1. ordered MnPS1.5Se1.5 (R3): HSE06 calculated energy gap 2.59 eV
2. Ge4SSeTe2 (Pm), at 1.5 GPa: GW (G0W0 from PBE) calculated energy gap 0.34 eV